| Compound | Space group | System | Method | Remark | Result |
|---|---|---|---|---|---|
| Cr₂NiIr | P4/mmm | - | r2SCAN with spin–orbit coupling | - | orbital magnetic moment of chromium with spins along c -0.005 μB; orbital magnetic moment of chromium with spins along the a axis 0.010 μB |
| ScIr3B4 | P63/m | 193Ir Mössbauer spectrum | DFT-r2SCAN | - | Mössbauer quadrupole splitting of iridium 2.67 mm/s; electric field gradient (EFG) Vzz at iridium nuclei 16.1 ×10²¹ V/m²; iridium electric field gradient (EFG) asymmetry parameter 0.67 |
| Ti₅CrSb₂ | I4/mcm | - | r2SCAN with spin–orbit coupling | - | magnetic anisotropy constant K -0.056 MJ/m³; magnetic anisotropy energy (MAE) -0.050 meV per magnetic atom |
| CdAl₄As₄Se | R3m | - | DFT-r2SCAN | - | polaron-renormalized hole effective mass 0.75 m_e |
| CsRbFe₂I₈ | C2/m | - | r2SCAN+U+rVV10 | - | absolute local spin moment on Fe including SOC 3.81 μB |
| amorphous hafnium-silicon-oxygen (16.7 at.% Hf, 16.7 at.% Si and 66.7 at.% O) | - | nickel dopant on a hafnium site, arithmetic mean over sites | DFT-HSE06 | this method missed its lab check; a learned potential made the glass; often inside a band | E_vert(-2→-3) referenced to the valence band maximum 6.66 eV; vertical transition level (-2 → -3), depth below the conduction band minimum -0.72 eV |
| Cu₂AuZn₃ | Cmmm | - | DFT-r2SCAN | - | electric field gradient (EFG) Vzz at gold nuclei 9.13 ×10²¹ V/m²; gold electric field gradient (EFG) asymmetry parameter 0.10 |
| CaAgSb | Pnma | - | GW (G0W0 from HSE06) | - | calculated direct gap Eg^dir 1.01 eV; calculated electronic band gap Eg with SOC included 0.67 eV; calculated direct band gap with SOC 0.94 eV |